Zr₂PdBi₃ (P4̄m2) | DFT-HSE06 | calculated band gap 0.0 eV